Simulation summary

1. O diffusion along the coincidence interface of Cu(001) with TiN(001), matched at 13:9 surface cells, rotated by 33.7°, TiN strained by 1.5% and 1.5%: r²SCAN (remark: this method missed its lab check; an idealized interface) Em(O_i) along [110] 1.11 eV, Em(O_i) along [-110] 1.11 eV